When CaHfTiIr2 (I-4m2) is calculated with r²SCAN, the E<sub>f</sub> is -0.79 eV/atom. We ran r²SCAN+rVV10 shifted to the HSE06 gap on I<sub>6</sub>Li<sub>3</sub>Lu (#5) and found that its absorption threshold for vertical transitions at α = 1 μm⁻¹ is 4.62 eV, its theoretical absorption edge offset above E<sub>g</sub> is 0.28 eV, its absorption threshold for vertical transitions at α = 10 μm⁻¹ is 4.78 eV, its absorption coefficient at 589 nm from direct transitions is 0.00 per μm and its ideal solar cell efficiency for a 0.5 μm thick absorber with direct absorption only is 0.0 %. When C<sub>14</sub>H<sub>26</sub>Mo<sub>2</sub>N<sub>3</sub>NaO<sub>17</sub> (#1) is calculated with r²SCAN+U+rVV10, the second-order elastic constant C<sub>44</sub> is 12.7 GPa, the second-order elastic constant C<sub>55</sub> is 12.5 GPa, the second-order elastic constant C<sub>66</sub> is 8.0 GPa, the second-order elastic constant C<sub>14</sub> is 0.4 GPa, the second-order elastic constant C<sub>15</sub> is -1.4 GPa and the second-order elastic constant C<sub>16</sub> is -3.5 GPa. We ran r²SCAN+rVV10 on CH<sub>5</sub>N<sub>7</sub>O<sub>3</sub> (#15) and found that its electron effective mass along b is 2.9 m₀, its m<sub>e</sub>* (9° from a*) is 16 m₀ and its effective mass of electrons at an angle of 9° to the crystallographic c axis is 25 m₀. When Al<sub>3</sub>FeGe<sub>2</sub>Sc<sub>3</sub> (#189) is calculated with r²SCAN, the plasma energy is 0.85 eV, the v<sub>F</sub>,rms is 1.69 ×10⁵ m/s, the product of resistivity and mean free path is 135 ×10⁻¹⁶ Ω m², the minimum plasma energy ħω_p is 0.74 eV, the maximum plasma frequency is 1.04 eV and the best-axis ρλ is 84.6 ×10⁻¹⁶ Ω m². We ran r²SCAN+rVV10 on C<sub>17</sub>H<sub>10</sub>N<sub>2</sub>O<sub>4</sub> (#2) and found that its CBM effective mass is 15.00 m₀. We ran r²SCAN on AlSnZr<sub>4</sub> (#97) and found that its mean atomic volume is 21.9 Å3/atom. When Al<sub>2</sub>Cl<sub>8</sub>Mg (#15) is calculated with r²SCAN+rVV10, the absolute value of the nuclear quadrupole coupling constant of aluminum is 6.27 MHz and the Al NQR frequency ν<sub>NQR</sub> (highest line) is 1.82 MHz. When CmFePO (#129) is calculated with r²SCAN, the d<sub>NN</sub>(Cm–O) is 2.30 Å and the shortest Fe–P bond length is 2.31 Å. When LiNa<sub>3</sub>S<sub>8</sub>U<sub>3</sub> (#166) is calculated with r²SCAN, the effective density of states for holes at T = 300 K is 4.6e+20 cm⁻³, the spacing between the uppermost valence band and the next one of like spin is 0.00 eV and the energy separation between the spin-up and spin-down valence-band maxima is 1.27 eV. We ran r²SCAN on Ba3PdTe2O9 (P-3m1) and found that its density of states at the Fermi level with spin-orbit coupling is 0.03 per eV per atom. When LaNa<sub>3</sub>Pa<sub>2</sub>Te<sub>6</sub> (#12) is calculated with r²SCAN+rVV10, the theoretical E<sub>gap</sub> is 0.00 eV.